Computed values

α-cristobalite SiO2(101) surface with 4.9 single silanol groups per nm², band of the antisymmetric C-H stretch of CH3 bonded to N (the lower in wavenumber of 2 such; 5 modes per cell) at the reacting site after the step O-H* + HfCp(NMe2)3 → O-Hf(C5H5)(NMe2)2* + HNMe2, simulation cell of 1.6 nm² | DFT-PBEsol (remark: such values missed their lab check in r2SCAN+rVV10; the product may have lower forms) | intensity-weighted average harmonic wavenumber 2942 cm⁻¹
polar orthorhombic (Pca21) ZrO2 with Lu on 6.25% of the cation sites and Ta on 6.25% of the cation sites, stress-free cell, one SQS of composition Zr28Lu2Ta2O64, uniform +P to -P reversal, polar ↔ spacer layers | DFT (LDA) (remark: not checked against measurements) | energy difference between the reversed and initial states at fixed dopant positions -1.0 meV per formula unit | Ps = ΔP/2 along the c axis 56.5 μC/cm²
the reaction Co(CH2CHCH2)(CO)* → Co(CH2CHCH2)* + CO* on Si-terminated CoSi2(111) | rev-vdW-DF2 (remark: this method missed its lab check) | activation energy from the adsorbed reactant 0.42 eV
gaseous ZrCpF, name: (cyclopentadienyl)fluorozirconium | ωB97X-D3(BJ) | zero point energy (ZPE) 2.326 eV